DFT results

Compound; Symmetry; System; Functional; Result
ilmenite-type LiAsO3; R-3; +0.8% biaxial strain in the (0001) plane; DFT (PBEsol); calculated E_g 3.45 eV
La1 Lu1 O3; P3m1, No. 156; ε_[0001] = +1%, uniaxial; DFT (PBEsol); average transverse strain -0.231 %